Calculated properties

- bare Ru(0001) versus methylated amorphous SiO2 (a model of SiOCH), with 2.8 Si-CH3 and 1.4 OH per nm², initial uptake of RuO4 after the inhibitor C6H6 (100 Pa; a full layer wherever it stays), precursor at 10 Pa: transition-state theory on r2SCAN+rVV10 (no better than guessing on published processes) (remark: this method missed its lab check on sticking probabilities; first steps on ideal surfaces, not a film's selectivity; one patch of a glass that a learned potential made; the slab may have a lower form; this approach missed its lab check on selectivity; uptake on Ru(0001) may be too high; uptake on SiOCH may be too low) log10[uptake rate on Ru(0001) / uptake rate on SiOCH] at 150 °C 13.2, log10[uptake rate on Ru(0001) / uptake rate on SiOCH] at 250 °C 11.5